At the ωB97X-D3(BJ) level, the reactant complex (RC) for the ligand-exchange reaction TaH(CH3)2Cl2 + BH3 → TaH2(CH3)Cl2 + BH2CH3 in the gas phase (multiplicity = 1) shows an interatomic distance R(Ta-C) for the bond cleaved during the reaction of 2.16 Å, a tantalum-carbon bond order from Mayer analysis for the bond that the reaction breaks of 1.13, an interatomic distance R(B-H) for the bond cleaved during the reaction of 1.26 Å, a boron-hydrogen bond order from Mayer analysis for the bond that the reaction breaks of 0.61, a r_Ta–H (bond formed during the reaction) of 2.03 Å and a Ta-H Mayer bond order (bond formed by the reaction) of 0.32.
At the ωB97X-D3(BJ) level, the bimolecular gas-phase exchange Ta(C2H5)(CH3)3Cl + Zn(C2H5)2 → Ta(C2H5)2(CH3)3 + Zn(C2H5)Cl shows a r_Ta–C (new bond in product 1) of 2.19 Å, a Mayer's bond order for the new tantalum-carbon bond in the first-listed product of 0.99, a Hirshfeld charge of Ta in the first product of 0.62 e, an interatomic distance R(Zn-Cl) of the newly created bond in the second product of 2.11 Å, a MBO of the newly formed Zn–Cl bond in product 2 of 1.02 and a q_Hirshfeld(Zn) in product 2 of 0.50 e.
According to ωB97X-D3(BJ), the transition state of the gas-phase protolysis TaH3Cp2 + CH3SH → TaH3(CH3S)Cp + CpH (singlet-state reaction) has a breaking Ta–C bond length of 2.57 Å, a Ta-C Mayer bond order (breaking bond) of 0.69, a breaking H–S bond length of 1.70 Å, a H-S Mayer bond order (breaking bond) of 0.41, an interatomic distance R(Ta-S) of the incipient bond of 2.54 Å and a Mayer bond order (MBO) of the Ta–S bond being formed of 0.76.